Computed values

Compound  Space group  Theory  Mean infrared-active phonon frequency [cm^-1]
monoclinic NbV3O8  Cm  derived from displacements and Berry phases for the dielectric response (r2SCAN+U)  304
tetragonal FeGeSbO6  P42nm  derived from displacements and Berry phases for the dielectric response (r2SCAN+U)  326
NiCoV4O12  C2  derived from displacements and Berry phases for the dielectric response (r2SCAN+U)  246
NiMnIn2O6  P21/c  derived from displacements and Berry phases for the dielectric response (r2SCAN+U)  124
double perovskite barium manganese tungstate  Fm-3m  derived from displacements and Berry phases for the dielectric response (r2SCAN+U)  154
monoclinic Li4FeSi2O7  Cc  derived from displacements and Berry phases for the dielectric response (r2SCAN+U)  305
orthorhombic NaSrVF6  P212121  derived from displacements and Berry phases for the dielectric response (r2SCAN+U)  90
monoclinic CaNiSi2O6  C2/c  derived from displacements and Berry phases for the dielectric response (r2SCAN+U)  217
double perovskite Gd2ZnTiO6  -  derived from displacements and Berry phases for the dielectric response (r2SCAN+U)  203
monoclinic Ti2VO5  C2/c  derived from displacements and Berry phases for the dielectric response (r2SCAN+U)  238
monoclinic SrLaFeSnO6  Pc  derived from displacements and Berry phases for the dielectric response (r2SCAN+U)  193
perovskite gadolinium scandium oxide  -  derived from displacements and Berry phases for the dielectric response (r2SCAN)  177
double perovskite NiMnSc2O6  -  derived from displacements and Berry phases for the dielectric response (r2SCAN+U)  238
monoclinic ZrV3O9  C2/c  derived from displacements and Berry phases for the dielectric response (r2SCAN+U)  160
NbV2O6  P1  derived from displacements and Berry phases for the dielectric response (r2SCAN+U)  329
rhombohedral SrBiMnFeO6  R3  derived from displacements and Berry phases for the dielectric response (r2SCAN+U)  123